First-principles data

Crystal  Symmetry  Case  Method  Remark  Result
ordered Si0.5Ge2.5N4  #6  neutral antisite Si on the Ge sublattice (site 2 of 5), 28-atom simulation cell  PBEsol  -  computed largest energy gap near the Fermi level 2.401 eV; computed highest occupied to lowest unoccupied eigenvalue gap 2.401 eV
Ba2LaTaO6  R-3  Zr substituting for La, 1 in 4  PBEsol  doubtful  total magnetic moment per cell 0.333 μ_B; highest spin magnetic moment among all atomic sites 0.054 μ_B
BiInSc4O  #11  Mo substitutional on Sc (site 1 of 3), 1 out of 16  PBEsol  -  energy of substitution 3.18 eV
AuSr6N  #12  neutral Sr monovacancy (9-fold site), 32-site supercell, all Δμ = 0 relative to the elemental phases  SOGGA  doubtful: it includes the strain energy of another functional's geometry  E_form 1.43 eV
Nb2Li6PO6  #1  near configuration  BEEF-vdW  -  computed highest occupied to lowest unoccupied eigenvalue gap 0.507 eV
MgIn2Po4  I-4  neutral In vacancy (site 2 of 2), 35-atom cell  r2SCAN  -  mean outward relaxation of the nearest neighbours around the defect -0.688 Å; largest displacement of a host atom 0.886 Å
Sr3Pd2Ge4  C2/m  -  HSE06  -  D(E) averaged from about 0.2 eV below to about 0.2 eV above EF 0.336 states/eV per atom
Al3Pt2Sr2  #12  -  HISS  -  D(E) averaged from about 0.2 eV below to about 0.2 eV above EF 0.315 states/eV per atom
Sn2MnO2Cl2  #12  sheet, thickness of 2 layers  rVV10  not the ground state  highest spin magnetic moment among all atomic sites 4.147 μ_B
CoCu3  P-6m2  (11-20) surface, 7.5 Å film  PBEsol  -  D(E) averaged from about 0.2 eV below to about 0.2 eV above EF 0.705 states/eV per atom; highest spin magnetic moment among all atomic sites 1.803 μ_B
Ir2ErSi2  #139  (100) surface, thickness t = 4.0 Å  HSE06  doubtful  WF 4.51 eV
ordered Ga0.5Al0.5P0.75As0.25  #156  (11-20) surface, thickness t = 5.8 Å  r2SCAN  -  electron affinity 4.46 eV